Calculations on ordered RuBr$_{1.5}$I$_{1.5}$ (Amm2, #38) with rev-vdW-DF2 (remark: doubtful) yield an average DOS within approximately ±0.4 eV of the Fermi level of 0.649 states/eV per atom.
Calculations on ordered Hf$_{0.5}$Ti$_{0.5}$Si$_{2}$ (F222, #22) with optB88-vdW yield an average DOS within approximately ±0.4 eV of the Fermi level of 0.348 states/eV per atom.
Calculations on TaNbW$_{2}$Se$_{8}$ (Pmm2, #25) with r2SCAN+rVV10 yield an average DOS within approximately ±0.4 eV of the Fermi level of 0.332 states/eV per atom.
With DFT-PBE, we obtain for a substitutional tin dopant (site 1 of 4) in indium (I$\bar{4}$3m, #217) (1 out of 29) (remark: doubtful) an average DOS within approximately ±0.4 eV of the Fermi level of 0.461 states/eV per atom.